Simulation summary

monoclinic HfO$_2$(001) hydroxylated to 7.6 bridged OH groups/nm², C atom (in C6H18HfN3; bonded to 3 H and N; one of 6 alike) of the adsorbed product of the step O-H* + Hf(NMe2)4 → O-Hf(NMe2)3* + HNMe2, coverage 0.95 per nm² by r²SCAN ΔSCF on r²SCAN+rVV10 geometries (remark: not checked against measurements; the product may have lower forms) => core-level C 1s binding-energy shift (relative to C bonded to 3 H and N in gaseous Hf(NMe2)4, a mean over 8 such atoms) -0.46 eV, initial-state part of the C 1s shift (relative to C bonded to 3 H and N in gaseous Hf(NMe2)4, a mean over 8 such atoms) 0.45 eV, final-state (screening) part of the C 1s shift (relative to C bonded to 3 H and N in gaseous Hf(NMe2)4, a mean over 8 such atoms) -0.91 eV
(101) face of alpha-cristobalite SiO$_2$ carrying 4.9 hydroxyls per square nanometre as single silanols, C atom (in C12H29O4Zr; bonded to 3 H and C; one of 8 alike) of reacted Zr(OiPr)4 (turned into C12H29O4Zr (with H from the slab, on O)), coverage 0.61 per nm² by HSE06 ΔSCF on r²SCAN+rVV10 geometries (remark: not checked against measurements; other products may be lower) => core-level C 1s binding-energy shift (relative to C bonded to 3 H and C in gaseous Zr(OiPr)4) -0.37 eV
clean Ru(0001), C atom (bonded to 3 H and N; one of 8 alike) of intact adsorbed Ta(NMe2)5, coverage 0.99 per nm² by r²SCAN ΔSCF on r²SCAN+rVV10 geometries (remark: not checked against measurements; at best metastable, as a reacted form is lower) => core-level C 1s binding-energy shift (relative to C bonded to 3 H and N in gaseous Ta(NMe2)5, after adding the adsorbate-free surface's work function) -0.17 eV
amorphous Al$_2$O$_3$ surface with OH at an areal density of 7.2 nm⁻², C atom (in a molecule with no bond to the surface; bonded to 3 H and C; one of 4 alike) of intact adsorbed SiH3(NiPr2), coverage 0.90 per nm² by r²SCAN ΔSCF on r²SCAN+rVV10 geometries (remark: not checked against measurements; one small patch, and a learned potential made the glass; the surface is metastable, as it has a lower form) => core-level C 1s binding-energy shift (relative to C bonded to 3 H and C in gaseous SiH3(NiPr2)) -0.22 eV, initial-state part of the C 1s shift (relative to C bonded to 3 H and C in gaseous SiH3(NiPr2)) 0.45 eV, final-state (screening) part of the C 1s shift (relative to C bonded to 3 H and C in gaseous SiH3(NiPr2)) -0.67 eV